DFT results

compound, case, functional, remark, intrinsic-atomic-orbital (IAO) charge of Zn (ground state) [e]
amorphous Al2O3 on amorphous In3GaZn2O8, Zn atom (bonded to 5 O at 1.95 to 2.26 Å; 4.8 Å into the amorphous In3GaZn2O8 from the interface) in a stack, HSE06 hybrid DFT, one small model of the interface, 1.53